Task: estimate the DFT (PBEsol) result for the band of the bend of OH bonded to two Hf (the lower in wavenumber of 2 such; 3 modes per cell) at the reacting site before the step O-H* + TaCl5 → O-TaCl4* + HCl on hydroxylated m-HfO₂(1̄11) with 2.3 terminal and 2.3 bridging OH groups per nm² (lateral cell size 1.3 nm²) (remark: such values missed their lab check in r2SCAN+rVV10).
Answer: harmonic wavenumber (intensity-weighted mean) 1012 cm-1

Task: estimate the HSE06 at r2SCAN's lattice result for interstitial H next to interstitial H in BN in F-43m (charge 0, C3v symmetry, local vibrational mode: the 3rd highest of 3, a bend or wag of H across its bond to B, 2-fold degenerate).
Answer: harmonic wavenumber 1903 cm-1

Task: estimate the r2SCAN+rVV10 result for the band of the rock of CH3 bonded to Si (mixed with the antisymmetric Si-C stretch of CH3 bonded to Si; the 3rd highest in wavenumber of 3 such; 2 modes per cell) at the reacting site before the step O-SiMe3* + MoO2Cl2 → O-MoO2Cl* + SiMe3Cl (earlier: SiMe3(NMe2) binds at O-H and loses NMe2 as HNMe2) on α-cristobalite SiO2(101) with 4.9 single silanols per nm² (1.6 nm² cell) (remark: such values missed their lab check in r2SCAN+rVV10; less sure, as it couples to atoms that were held).
Answer: harmonic wavenumber (intensity-weighted mean) 666 cm-1 and harmonic wavenumber with D in place of H 502 cm-1

Task: estimate the DFT (r2SCAN) result for a nearest-neighbor Bi_Ge–P_Ge pair in germanium-I (at the measured lattice, charge 0, C3v symmetry, local vibrational mode: the only one, 2-fold degenerate).
Answer: harmonic wavenumber 370 cm-1 and harmonic wavenumber (64-site cell, one k-point) 366 cm-1

Task: estimate the DFT (r2SCAN) result for S on Si's site in 4H-SiC in P63mc (4H polytype, charge 0, Cs symmetry, local vibrational mode: the highest of 4 found about its light atoms, mostly of atoms other than the defect's S, in a phonon gap) (remark: its lab check passed, but had no case like this).
Answer: harmonic wavenumber 720 cm-1 and harmonic wavenumber (³⁴S in place of ³²S at the defect's S) 719 cm-1

Task: estimate the r2SCAN+rVV10 result for a loss peak (mostly the C-H stretch of CH3 bonded to C; the higher in wavenumber of 2 such) in the infrared difference spectrum (after less before, reacting groups only, field normal to the surface, 20 cm-1 line width) of the step Et* → CH2=CH2* + H* (earlier: Et is adsorbed alone) on Mo(110) (clean) (lateral cell size 1.1 nm²) (remark: such values missed their lab check in r2SCAN+rVV10; the product may have lower forms).
Answer: harmonic wavenumber 3041 cm-1

Task: estimate the r2SCAN+rVV10 result for the band of the bend of NH bonded to two Si (the higher in wavenumber of 2 such; 2 modes per cell) at the reacting site after the step N-H* + N-Hf(NH2)3* → (N)2Hf(NH2)2* + NH3 (earlier: HfCl4 binds at N-H and loses Cl as HCl, then NH3 replaces the grafted group's Cl with NH2, releasing HCl (three times)) on NH₂/NH-terminated β-Si₃N₄(0001) (6.0 NH₂ nm⁻², 6.0 NH nm⁻²) (lateral cell size 1.5 nm²) (remark: such values missed their lab check in r2SCAN+rVV10; the product may have lower forms).
Answer: harmonic wavenumber (intensity-weighted mean) 1181 cm-1 and harmonic wavenumber with D in place of H 999 cm-1

Q: What does rev-vdW-DF2 give for the band of the torsion of NH2 bonded to Al (mixed with the wag of NH2 bonded to Al; one mode per cell) at the reacting site after the step N-H* + N-Hf(NH2)3* → (N)2Hf(NH2)2* + NH3 (earlier: HfCl4 binds at N-H and loses Cl as HCl, then NH3 replaces the grafted group's Cl with NH2, releasing HCl (three times)) on AlN(101̄0) passivated with one NH₂ group on every outermost Al and one H atom on every outermost N (lateral cell size 0.9 nm²) (remark: the product may have lower forms; less sure, as it couples to atoms that were held)?
A: The harmonic wavenumber is 580 cm-1.

Q: What does r2SCAN+rVV10 give for the band of the Ta-Cl stretch of Cl bonded to Ta (one mode per cell) at the reacting site after the step TaCl5 → TaCl4* + Cl* on Ir(111) (clean) (lateral cell size 1.0 nm²) (remark: such values missed their lab check in r2SCAN+rVV10; the product may have lower forms)?
A: The harmonic wavenumber is 376 cm-1.

Q: What does DFT (PBEsol) give for the band of the Si-Cl stretch of Cl bonded to Si (mixed with the motion of the slab's own bonds; one mode per cell) at the reacting site before the step Cl* + H* → HCl(g) (at an adatom and the nearest rest atom (Si-Cl and Ge-H)) on otherwise clean Si(111)-2×2 with adatoms (lateral cell size 1.5 nm²)?
A: The harmonic wavenumber is 534 cm-1.

Q: What does HSE06 at r2SCAN's lattice give for a nearest-neighbor Al_Y–V_O pair in cubic yttrium oxide (charge -2, C1 symmetry, local vibrational mode: the 2nd highest of 2, mainly a stretch of O-Al) (remark: its lab check passed, but had no case like this; may lie within the host's longitudinal optical band)?
A: The harmonic wavenumber is 633 cm-1.

Q: What does DFT (r2SCAN) give for a nearest-neighbor Ge_La–Si_La pair in hexagonal lanthanum oxide in P3̄m1 (charge 0, C1 but nearly Cs symmetry, local vibrational mode: the highest of 4 found about its light atoms, mainly a stretch of O-Si) (remark: its lab check passed, but had no case like this)?
A: The harmonic wavenumber is 875 cm-1, the harmonic wavenumber (³⁰Si in place of ²⁸Si at the defect's Si) is 861 cm-1 and the harmonic wavenumber (¹⁸O in place of ¹⁶O at an O 1.64 Å from the defect's Si) is 857 cm-1.

Task: estimate the rev-vdW-DF2 result for the band of the rock of CH3 bonded to C (mixed with the twist of CH2 bonded to C and Zn; twist of CH2 bonded to C and Rh; the highest in wavenumber of 4 such; 2 modes per cell) at the reacting site after the step ZnEt2 → ZnEt* + Et* on bare Rh(111) (1.0 nm² cell) (remark: such values missed their lab check in r2SCAN+rVV10; the product may have lower forms).
Answer: harmonic wavenumber (intensity-weighted mean) 1189 cm-1

Q: What does DFT (PBEsol) give for the band of the bend of NH bonded to C and two W (mixed with the bend of CH bonded to two C and W; the higher in wavenumber of 2 such; 2 modes per cell) at the reacting site after the step aniline → NHPh* + H* (aniline dissociates at a bond to H) on bare W(110) (1.1 nm² cell) (remark: such values missed their lab check in r2SCAN+rVV10; the product may have lower forms)?
A: The harmonic wavenumber (intensity-weighted mean) is 1163 cm-1.

Task: estimate the DFT (PBEsol) result for the band of the O-H stretch of OH bonded to Hf and Zr (one mode per cell) at the reacting site after the step O-HfCl3* + H2O → O-HfCl2(OH)* + HCl (earlier: HfCl4 binds at O-H and loses Cl as HCl) on hydroxylated (1̄11)-oriented monoclinic ZrO₂ surface with 4.5 × 10¹⁴ bridging OH/cm² (lateral cell size 1.3 nm²) (remark: such values missed their lab check in r2SCAN+rVV10; the product may have lower forms).
Answer: harmonic wavenumber 3604 cm-1

Q: What does HSE06 at r2SCAN's lattice give for a nearest-neighbor V_O–Hᵢ pair in wurtzite beryllium oxide in P6₃mc (charge -1, Cs symmetry, local vibrational mode: the highest of 3)?
A: The harmonic wavenumber is 2379 cm-1.